Simulation summary

Calculations on the (110) surface of ZnAlCrSe4 (Imma) (slab: large) with the study of adsorption in HSE06 (starting from r²SCAN's structures) yield an E_ads of CO (HSE06) of -0.72 eV.
Calculations on a tetragonal NaBaAgSiO4(101) slab (P-42c, #112) (slab: large) with the study of adsorption in HSE06 (starting from r²SCAN's structures) yield an E_ads of CO (HSE06) of -1.39 eV.
With the study of adsorption in HSE06 (starting from r²SCAN's structures), we obtain for the (100) face of monoclinic silver tantalate (AgTaO3) (C2/c, #15) (slab: large) an E_ads of CO (HSE06) of -0.75 eV.
Calculations on a hexagonal Mo3Au2N2(0001) slab (P63/mmc, #194) with the study of adsorption in HSE06 (starting from r²SCAN's structures) yield an E_ads of CO (HSE06) of -0.44 eV.
With the study of adsorption in HSE06 (starting from r²SCAN's structures), we obtain for the (010) surface of AgCuTh2N2Se2 (Pccm) (slab: large) an E_ads of CO (HSE06) of -0.28 eV.
With the study of adsorption in HSE06 (starting from r²SCAN+rVV10's structures), we obtain for an orthorhombic CsCuHfSe3(011) slab (Cmcm, #63) (slab: large) an E_ads of CO (HSE06) of -0.74 eV.
With the study of adsorption in HSE06 (starting from r²SCAN's structures), we obtain for an orthorhombic CuNiVO4(010) slab (Cmcm, #63) an E_ads of CO (HSE06) of -0.52 eV, an E_ads of H2O (HSE06) of -0.71 eV and an E_ads(CO) − E_ads(H2O) (HSE06) of 0.19 eV.
Calculations on the (21-30) face of hexagonal actinium iodide (AcI3) (P63/mmc, #194) with the study of adsorption in HSE06 (starting from r²SCAN+rVV10's structures) yield an E_ads of CO (HSE06) of -0.25 eV.
With the study of adsorption in HSE06 (starting from r²SCAN's structures), we obtain for a kesterite copper zinc silicon sulfide(110) slab (I-4, #82) (slab: large) an E_ads of CO (HSE06) of -0.68 eV.
Calculations on a monoclinic Ac2MgHfS6(010) slab (P21/c, #14) (slab: large) with the study of adsorption in HSE06 (starting from r²SCAN+rVV10's structures) yield an E_ads of CO (HSE06) of -0.46 eV.
With the study of adsorption in HSE06 (starting from r²SCAN+rVV10's structures), we obtain for a hexagonal Zn2Mo3O8(11-20) slab (P63mc, #186) (slab: large) an E_ads of CO (HSE06) of -0.56 eV.
Calculations on the (0001) surface of Ag2MnTeO6 (P6322) with the study of adsorption in HSE06 (starting from r²SCAN's structures) yield an E_ads of CO (HSE06) of -0.73 eV.